a-InGaZnO$_4$, reaction In-O + HF → In-F + H-O of one molecule with one In-O bond, at one 2.15 Å bond picked as typical, with the attacked In bonded to 5 O, and the leaving O to 1 Ga, 1 Zn and 2 In at angles of 105°, 106° and 120° to the bond, in the product
functional: r2SCAN+rVV10
remark: a learned potential made the glass; other bonds change too; the molecule falls apart with no barrier; the attacked bond doesn't fully break
atoms-in-molecules (AIM) charge on the In undergoing attack: 1.94 e
Bader charge on the leaving O atom: -1.29 e
partial charge (Bader) on the molecule's F: -0.81 e
net atomic charge of the transferred H from Bader analysis: 0.64 e